Computed values

formula, space group, case, method, remark, electron affinity [eV]
monoclinic ordered W0.5Mo0.5Te2, "Cm, monoclinic", "ultrathin sheet, 2 ML", hybrid DFT (HSE06), doubtful, 3.69